Formula & Space group & Case & Functional & Result \\
\hline
Ca2TiPtO6 & I4/m & - & r2SCAN0 & V/N 11.2 Å^3/atom \\
LiCuGa$_2$Se$_4$ & I$\bar{4}$2m & in the LiCuAl$_2$Se$_4$ lattice & sX-LDA & theoretical band gap 1.77 eV \\